First-principles data

With r2SCAN meta-GGA, we obtain for La2MgTiO6 in R-3 a net magnetization of 0.0 Bohr magnetons per atom.
With HSE06 hybrid DFT, we obtain for the sodium copper cadmium iodide NaCuCdI4 in I-4, #82 a computed direct gap Eg^dir of 2.94 eV.
Calculations on the sodium copper vanadium fluoride Na2CuV2F14 in P21, #4 with r²SCAN+U+rVV10 yield a calculated density of 3.34 g/cc and an energy relative to the most stable decomposition products of 24 meV atom⁻¹.
Calculations on Tl2GaAlTe4 in I-42m with HSE06 hybrid DFT yield a computed electronic band gap of 1.1 eV.
With r²SCAN+rVV10, we obtain for the sodium beryllium sulfide Na2BeS2 in Ibam, #72 an average volume per atom of 18 Å³/atom.
With r2SCAN meta-GGA, we obtain for intermetallic ScMgGa in F-43m, #216 a computed electronic band gap of 0.2 eV.
Calculations on ZnZrTa2O8 in P2 with DD-r²SCANH with spin-orbit coupling yield a computed electronic band gap of 6.0 eV.
Calculations on PtGeS in Pmn21, #31 with r2SCAN meta-GGA yield a calculated density of 9.39 g/cc and a cohesive energy Ec of 4.82 eV/atom.
Calculations on scheelite-type barium tungsten oxide in I41/a, #88 with PBEsol, Reuss's bound at 300 K yield a PBEsol-calculated K_Reuss at room temperature of 58.9 GPa. Measurements on BaWO4 (I41/a) find a bulk modulus of 57 GPa.
With DFT (PBE), we obtain for CuBS in R3m, #160 a calculated density of 4.39 g/cc, an energy relative to the most stable decomposition products of 347 meV atom⁻¹ and a cohesive energy Ec of 4.17 eV/atom.
With HSE06 hybrid DFT, we obtain for Na2GeB3 in R-3m, #166 a computed direct gap Eg^dir of 1.94 eV.
With r2SCAN meta-GGA, we obtain for the lutetium nickel boride LuNi4B in P6/mmm, #191 an E_f of -0.5 eV/atom.